First-principles data

We ran r2SCAN meta-GGA on In(Ga) (site 1 of 5) in Ga5Al3P3As5 (P3m1, #156) (1 in 15) and found that its a is 3.956 Å, its unit cell dimension c is 26.06 Å, its mean dopant–neighbour distance over the 4 closest atoms is 2.565 Å and its relative change in volume per atom is 0.956 %.
We ran r2SCAN+rVV10 on B2 NiAl (Pm-3m) and found that its N(E) within ~0.4 eV of EF is 0.418 states/eV per atom.